Formula; Symmetry; Theory; Result
Sc4Mg5; I4/mmm; r2SCAN; "mass density 2.36 g/cm^3; formation energy ΔEcp relative to the most competing phases 12 meV/atom; cohesive energy (E_coh) 2.77 eV atom⁻¹; DOS at the Fermi level 0.62 per eV per atom"
V3Re2Ge; P63/mmc; r2SCAN; "mass density 12.24 g/cm^3; formation energy ΔEcp relative to the most competing phases 253 meV/atom; cohesive energy (E_coh) 5.65 eV atom⁻¹; DOS at the Fermi level 0.61 per eV per atom"
Dy2NiTcO6; P21/c, no. 14; r2SCAN+U; "mass density 8.39 g/cm^3; formation energy ΔEcp relative to the most competing phases -7 meV/atom"
Pr3SbTe2; C2/m, no. 12; r2SCAN+rVV10; "mass density 6.75 g/cm^3; formation energy ΔEcp relative to the most competing phases -4 meV/atom; DOS at the Fermi level 0.49 per eV per atom"